{"formula": "[Ce(C₆H₅O₃)(H₂O)₆]²⁺(aq)", "case": "dodecahedral, doublet, ligand bound by 1 carbonyl O and 1 phenolic O; ligand, in any protonation state: maltolate", "xc": "ωB97M-V/SMD//B3LYP-D4 with 12 explicit outer waters", "sum of IAO charges on the outer-shell water molecules [e]": 0.42}
{"formula": "amorphous In-Ga-Zn oxide (In:Ga:Zn = 3:1:1)", "case": "O atom (neighbours Ga at 1.90 Å (which has 5 O), In at 2.01 Å (4 O), In at 2.03 Å (5 O); 2.67 Å from the defect) at an O vacancy (charge 0; the missing O was bonded to 4 In; nearest metals In at 1.9 Å, In at 2.3 Å, In at 2.6 Å, In at 2.6 Å and In at 2.8 Å), 1 eV broadening, energy scale calibrated to ZnO's measured peak", "xc": "r2SCAN with a full core hole", "remark": "not checked against measurements; a learned potential made the glass; it may ionize in a larger cell", "O K-edge absorption cross section at the 1st of 5 peaks [Mb]": 0.60, "peak absorption cross section at the oxygen K edge (2nd peak out of 5) [Mb]": 0.62, "oxygen K-edge X-ray absorption cross section at peak 3 of 5 [Mb]": 0.69, "oxygen K-edge X-ray absorption cross section at peak 4 of 5 [Mb]": 0.88, "oxygen K-edge X-ray absorption cross section at peak 5 of 5 [Mb]": 0.39}
{"formula": "tetragonal (P42/nmc) ZrO2 with Tm on 18.8% of the cation sites and compensating vacancies on 4.69% of the O sites", "case": "stress-free, one quasi-random Zr26Tm6O61 cell", "xc": "DFT (LDA)", "remark": "the same calculation in r2SCAN+rVV10 missed its lab check; the polar phase is strongly distorted; nearer to cubic than to tetragonal", "total energy relative to the ferroelectric orthorhombic phase (Pca21) [meV per formula unit]": -84.1}
{"formula": "HCHO adsorbed on N-terminated ε-TaN(10-11)", "xc": "RPBE//rev-vdW-DF2", "remark": "the same calculation in rev-vdW-DF2 missed its lab check on binding energies", "adsorption free energy in the harmonic approximation at 200 °C and 10 Pa [eV]": -1.07, "adsorption free energy in the harmonic approximation at 300 °C and 10 Pa [eV]": -0.81, "adsorption free energy in the harmonic approximation at 400 °C and 10 Pa [eV]": -0.55}
{"formula": "monoclinic HfO₂", "case": "Lu_{Hf}-Liᵢ pair, energetically preferred configuration in each charge state", "xc": "DFT-r2SCAN", "remark": "not checked against measurements", "V_rel (q = 0) [Å^3]": 7.2, "formation energy sensitivity to equibiaxial tensile strain in the (001) plane for the defect with charge 0, ∂E_form/∂ε [meV/%]": -131, "∂E_form/∂ε for [100] uniaxial loading with free lateral relaxation, tensile strain positive, charge 0 [meV/%]": -66}
{"formula": "reaction N2H4* → 2 NH2* on Ru(10-15) precovered with 1.2 chd per nm²", "case": "1.69 nm² cell, chd: 1,3-cyclohexadiene", "xc": "harmonic transition-state theory on r2SCAN+rVV10//rev-vdW-DF2", "remark": "the same calculation in rev-vdW-DF2 missed its lab check on clean surfaces' barriers; any barrier to entering the layer is left out", "log10(reaction probability per collision from the gas) at 300 °C, site blocking by the layer ignored": 0.0}
{"formula": "second transition state in the aqueous cleavage of the Si-O bond of SiF3-OTi(OH)3 (a cluster model of a silicate of Ti) by OH⁻", "case": "3 further explicit waters, etchant at 1 mol/L, associative path; at this point: Si-O forms", "xc": "ωB97M-V/SMD//B3LYP-D4", "Wiberg index of the scissile Si–O bond to the leaving group": 0.64, "IAO atomic charge at the Si centre [e]": 1.97, "leaving O atom charge (IAO) [e]": -0.87, "forming-bond Si–O Wiberg index": 0.06}
{"formula": "p(2×2) asymmetric-dimer reconstruction of clean Ge(100)", "case": "C atom (bonded to 2 H, C and S) of intact adsorbed BuSH, adsorbate coverage of 0.78 per nm²", "xc": "PBEsol ΔSCF on r2SCAN+rVV10 geometries", "remark": "its lab check passed, but had no case like this; less sure, as electrons probably drifted into a level that the hole pulls down", "C 1s BE (vs. E_vac of the adsorbate-free surface, one-point calibration to experiment) [eV]": 290.29}
{"formula": "Co", "sg": "P63/mmc", "case": "cleavage through a sheet of Hf on Co sites in the (0001) plane, 4.78 Hf per nm² or 1 per 4 primitive cells of the plane, neutral cell, cut between atomic planes 1.98 Å apart, with Hf on the relaxed surface after cleaving", "xc": "DFT-PBEsol", "QTAIM atomic charge q(Hf) [e]": 1.21, "shortest Hf-Co interatomic distance [angstrom]": 2.522, "height h_Hf above the highest host surface atom [angstrom]": 0.57, "local magnetic moment on Hf [Bohr magnetons]": 0.44}
{"formula": "alpha-Al₂O₃", "sg": "R3̄c", "case": "Hg_{Al} defect, spin state with total moment 1 μB for defect charge -2 and 0 μB for defect charge -3", "xc": "r2SCAN + one-dimensional multiphonon theory with HSE06 coupling", "remark": "such values missed their lab check badly, and real capture can be far faster", "direct non-radiative multiphonon capture cross-section for electrons at 300 K, defect initially in charge state -2 [cm²]": 1.4e-18}
{"formula": "amorphous InGaZnO₄ network", "case": "reaction Ga-O + H2O → Ga-OH + H-O of one molecule with one Ga-O bond, at a typical 1.84 Å Ga–O bond (attacked Ga with CN = 4 to O, leaving O bound to 2 Ga + 1 Zn, angles 118° and 122° to the bond), initial state with the molecule next to it", "xc": "r2SCAN+rVV10", "remark": "a learned potential made the glass; other bonds change too", "net Bader charge of the gallium atom under attack [e]": 1.84, "q_Bader(leaving O) [e]": -1.30, "AIM charge on the oxygen atom from the reactant molecule [e]": -1.31, "transferred-H Bader charge [e]": 0.64}
{"formula": "Ni₂Al₃", "sg": "P3̄m1", "case": "Mg_{Al} defect, most stable of the symmetry-inequivalent sites", "xc": "DFT-r2SCAN", "remark": "not checked against measurements", "heat of solution of magnesium (references: bulk Mg and bulk Al) [eV]": 1.16}
{"formula": "AlH(CH₃)₂ adsorbed at 7.3 I nm⁻² precoverage on the Al-terminated γ-TiAl(110) surface", "case": "supercell area of 1.37 nm²", "xc": "r2SCAN+rVV10//rev-vdW-DF2", "remark": "the same calculation in rev-vdW-DF2 missed its lab check on clean surfaces; the surface itself rearranges; the layer rearranges into a lower form than its reference; an adsorbed state may be short-lived; the layer has a lower arrangement that the search missed; the search may have missed a lower arrangement of the layer; may include a further rebuilding of the surface; the slab's lower magnetic state isn't used; it binds differently on the clean surface", "shift in adsorption energy vs. the clean surface (positive if weaker) [eV]": 0.68}
{"formula": "Sr-doped antipolar orthorhombic Pbca Hf₀.₅Zr₀.₅O₂ with 3.12% Sr on the cation sites and 1.56% charge-compensating O vacancies on the O sites", "case": "film constrained in plane to the (001) net of the polar phase, biaxially strained by -2%, own lowest-energy orientation, alloy modeled by one Zr₁₆Hf₁₅SrO₆₃ SQS", "xc": "DFT-PBEsol", "remark": "not checked against measurements", "minimum pseudocubic lattice parameter [angstrom]": 4.939, "intermediate pseudocubic lattice parameter [angstrom]": 5.148, "largest pseudocubic lattice parameter [angstrom]": 5.257}
{"formula": "GaAl7N8", "sg": "Cm", "case": "Sr on Ga's site, an ordered alloy, with the pure elements as reservoirs", "xc": "DFT-HSE06", "remark": "a lower state may be missing; not checked against measurements", "defect formation energy at mid-gap [eV]": 3.27, "stable charge state q at midgap EF [e]": -1, "formation energy E_f of the defect with charge +2 for a Fermi level at the top of the valence band [eV]": 3.74, "formation energy E_f of the defect with charge +1 for a Fermi level at the top of the valence band [eV]": 3.91, "formation energy E_f of the defect with charge 0 for a Fermi level at the top of the valence band [eV]": 4.53, "formation energy E_f of the defect with charge -1 for a Fermi level at the top of the valence band [eV]": 5.88}
{"formula": "Ga on Ta's site in amorphous Ta4N", "case": "mean over sites", "xc": "PBEsol on r2SCAN geometries", "remark": "not checked against measurements; a learned potential made the glass; sites were chosen for an easy hop of the host's atom", "binding energy to a neighboring Ta vacancy (positive = attractive) [eV]": 0.00, "hopping barrier to a neighbouring vacant Ta site [eV]": 0.40, "ΔQ relative to Ta self-diffusion (ΔEm − Eb, vacancy mechanism, Eb > 0 for attraction) [eV]": -0.35}
{"formula": "Si–N bond scission by aqueous HF/HCl in the SiN_x model cluster Si(NH₂)₂(OH)-N(SiH₃)₂", "case": "associative reaction path, 1 M etchant as a preformed complex, 3 added explicit waters", "xc": "r2SCAN-D4/SMD//B3LYP-D4", "remark": "this method missed its lab check; the change with temperature is unreliable; probably overstates the barrier, as another protonated group would leave first; ωB97M-V's Si-N barriers are far below those from measured etch rates", "log10 of the Eyring rate constant per bond (s⁻¹) at 80 °C and 1 M preassociated etchant": 5.0}
{"formula": "pristine Rh(111)", "case": "Cl atom (bonded to W) of intact adsorbed WOCl4, adsorbate coverage of 1.01 per nm²", "xc": "PBEsol ΔSCF on r2SCAN+rVV10 geometries", "remark": "its lab check passed, but had no case like this; partly dissociated, with a bond stretched by over 18%; at best metastable, as a reacted form is lower; a charge-transfer final state, so the main line may lie higher", "Cl 2p3/2 core-level binding energy relative to EF (calibrated against one experimental peak) [eV]": 198.10}
{"formula": "Si(001)–Si₄O₅N₂ interface", "case": "Si atom (bonded to 2 O at 1.58 to 1.64 Å and 2 N at 1.74 to 1.77 Å; bonded to the added O; 2.0 Å into the amorphous Si4O5N2 from the interface) at a Si dangling bond (backed by two N and one O) with added O (charge -1; 2.7 Å into the amorphous Si4O5N2 from the interface) in a stack", "xc": "HSE06 ΔSCF", "remark": "atoms' shifts narrowly missed their lab check; one small model of the interface; the frozen core made Si's shifts 12% too large in test molecules; includes this model's interface dipole", "BE(Si 2p) − mean BE(Si 2p inside defect-free Si) [eV]": 2.24}
{"formula": "reaction Ti(CH3CH(CH3)O)4* → TiO(CH3CH(CH3)O)3* + CH3CHCH3* on N/Ti-terminated TiN(100)", "xc": "r2SCAN+rVV10//rev-vdW-DF2", "remark": "the same calculation in rev-vdW-DF2 missed its lab check", "barrier height from the adsorbed reactant to the transition state [eV]": 1.16, "energy of the activated complex relative to the reactant in the gas phase [eV]": -3.45}
{"formula": "single Hf_Si substitution 5.1 Å below the Si-terminated (021) surface of C49-TiSi₂", "case": "lattice constants in the order a < c < b", "xc": "rev-vdW-DF2", "remark": "this method missed its lab check on pure metals; the real surface would probably be partly covered by its own adatoms", "reaction energy ΔE for host + Hf(s) → Hf-substituted host + Si(s) [eV]": 1.89}
{"formula": "amorphous InZnO_x (In/Zn = 5/1)", "case": "H atom (neighbours In at 1.89 Å (which has 5 O), In at 1.98 Å (5 O), In at 2.00 Å (5 O); nearest O at 2.39 and 2.39 Å) at an O vacancy with one H 4.1 Å away (charge +1; as H on metal; the missing O was bonded to 4 In; the metals nearest to the vacant site are In at 2.2 Å, In at 2.3 Å, In at 2.5 Å, In at 2.7 Å and Zn at 2.9 Å)", "xc": "LAK on r2SCAN geometries", "remark": "such values missed their lab check, which had only other elements; a learned potential made the glass", "electric quadrupole coupling constant C_Q of the ²H nucleus [MHz]": -0.045, "ηQ": 0.41}
{"formula": "alpha-cristobalite SiO₂ (101) surface carrying 4.9 × 10¹⁴ single silanols/cm²", "case": "band of the Zr-O stretch of O bonded to Hf and Zr (mixed with the Hf-O stretch of O bonded to Hf and Zr; one mode per cell) at the reacting site after the step Hf-O-H* + ZrCl4 → Hf-O-ZrCl3* + HCl (earlier: HfCl4 binds at O-H and loses Cl as HCl, then H2O replaces the grafted group's Cl with OH, releasing HCl (three times)), 1.6 nm² surface cell", "xc": "rev-vdW-DF2", "remark": "not checked against measurements; the product may have lower forms; less sure, as it couples to atoms that were held", "IR band intensity per simulation cell (electric field along the surface normal) [km/mol]": 21}
{"formula": "Cl diffusion along the coincidence interface of W(001) with TiN(001)", "case": "8:9 coincidence cell, rotation angle 45°, TiN strained by -0.2% and -0.2%", "xc": "RPBE", "remark": "the same calculation in r2SCAN missed its lab check; an idealized interface", "Em(Cl_W–V_W) along [010] [eV]": 2.97, "Em(Cl_W–V_W) along [1̄00] [eV]": 2.97, "diffusion barrier of the Cl interstitial or interstitialcy along [010] [eV]": 2.69}